Formula  Symmetry  Functional  Result
MoPd7  I4/mmm  HSE06  calculated bandgap 0.00 eV
BaAu2Si  R3m  MACE-MPA-0 (machine-learned potential)  average volume per atom 25.9 Å^3/atom